Simulation summary

Task: estimate the PET-MAD-S 1.6 (machine-learned potential) result for Mg$_{4}$PtCu [I422].
Answer: elastic constant C44 32.58 GPa and Poisson's ratio (Hill average) 0.302

Q: What does PET-OMat-S+D3(BJ) (machine-learned potential) give for Ga2SeS [C2/m]?
A: The energy of formation is -0.63 eV per atom.